{"compound": "ordered Ga0.125Al0.875N", "space_group": "Cm", "system": "Mo at an interstitial site, ordered structure, atoms exchanged with the bulk elements", "method": "r²SCAN with HSE06 band edges", "remark": "a lower state may be missing; an unsure finite-size correction; not checked against measurements", "defect formation energy E^f for a mid-gap Fermi level [eV]": 8.72, "ground-state defect charge for EF − EV = Eg/2 [e]": 2}
{"compound": "hexagonal gallium(III) nitride", "system": "Sb at the Ga position, μi = μi(pure element) for every species", "method": "rev-vdW-DF2 with HSE06 band edges", "remark": "not checked against measurements", "defect formation energy E^f for a mid-gap Fermi level [eV]": 3.11, "ground-state defect charge for EF − EV = Eg/2 [e]": 2}
{"compound": "wurtzite cadmium sulphide", "space_group": "P6_3mc", "system": "Mg at an interstitial site, μi = μi(pure element) for every species", "method": "rev-vdW-DF2 with HSE06 band edges", "remark": "a lower state may be missing; not checked against measurements", "defect formation energy E^f for a mid-gap Fermi level [eV]": -0.95, "ground-state defect charge for EF − EV = Eg/2 [e]": 2}
{"compound": "wurtzite indium(III) nitride", "space_group": "P6_3mc", "system": "Fe at the In position, μi = μi(pure element) for every species", "method": "HSE06 hybrid DFT", "remark": "an unsure finite-size correction; a hybrid suits this metal reservoir poorly; not checked against measurements", "defect formation energy E^f for a mid-gap Fermi level [eV]": 0.00, "ground-state defect charge for EF − EV = Eg/2 [e]": 0.00, "E_form at the VBM (q = 0) [eV]": 0.00}
{"compound": "zinc-blende GaP", "space_group": "F-43m", "system": "Ge on P's site, with the pure elements as reservoirs", "method": "HSE06 hybrid DFT", "remark": "not checked against measurements", "defect formation energy E^f for a mid-gap Fermi level [eV]": 1.46, "ground-state defect charge for EF − EV = Eg/2 [e]": -1, "E_form at the VBM (q = +1) [eV]": 2.08, "E_form at the VBM (q = 0) [eV]": 2.18, "E_form at the VBM (q = -1) [eV]": 2.58}
{"compound": "wurtzite aluminum nitride", "space_group": "P6_3mc", "system": "Zr at the Al position, μi = μi(pure element) for every species", "method": "rev-vdW-DF2 with HSE06 band edges", "remark": "not checked against measurements", "defect formation energy E^f for a mid-gap Fermi level [eV]": 1.11, "ground-state defect charge for EF − EV = Eg/2 [e]": 1}
{"compound": "ferroelectric lithium tantalate", "system": "As at the Ta position, μi = μi(pure element) for every species", "method": "rev-vdW-DF2 with HSE06 band edges", "remark": "not checked against measurements", "defect formation energy E^f for a mid-gap Fermi level [eV]": 6.64, "ground-state defect charge for EF − EV = Eg/2 [e]": 0.00}
{"compound": "macedonite (PTO)", "system": "Ta at an interstitial site, μi = μi(pure element) for every species", "method": "r²SCAN with HSE06 band edges", "remark": "a lower state may be missing; an unsure finite-size correction; the guest may have taken a host atom's site; not checked against measurements", "defect formation energy E^f for a mid-gap Fermi level [eV]": -1.18, "ground-state defect charge for EF − EV = Eg/2 [e]": 5}
{"compound": "zinc-blende gallium antimonide", "space_group": "F-43m", "system": "Ru at an interstitial site, μi = μi(pure element) for every species", "method": "rev-vdW-DF2 with HSE06 band edges", "remark": "an unsure finite-size correction; a lower state may be missing; the guest may have taken a host atom's site; not checked against measurements", "defect formation energy E^f for a mid-gap Fermi level [eV]": 2.48, "ground-state defect charge for EF − EV = Eg/2 [e]": 1}
{"compound": "2H-WSe2", "space_group": "P63/mmc", "system": "interstitial O, with the pure elements as reservoirs", "method": "rev-vdW-DF2 with HSE06 band edges", "remark": "a lower state may be missing; not checked against measurements", "defect formation energy E^f for a mid-gap Fermi level [eV]": -0.49, "ground-state defect charge for EF − EV = Eg/2 [e]": 0.00}
{"compound": "hexagonal lanthana", "system": "Li at an interstitial site, μi = μi(pure element) for every species", "method": "r²SCAN with HSE06 band edges", "remark": "a lower state may be missing; not checked against measurements", "defect formation energy E^f for a mid-gap Fermi level [eV]": -0.08, "ground-state defect charge for EF − EV = Eg/2 [e]": 1}
{"compound": "baddeleyite-type hafnia", "system": "Sr at the Hf position, μi = μi(pure element) for every species", "method": "rev-vdW-DF2 with HSE06 band edges", "remark": "not checked against measurements", "defect formation energy E^f for a mid-gap Fermi level [eV]": 4.33, "ground-state defect charge for EF − EV = Eg/2 [e]": -2}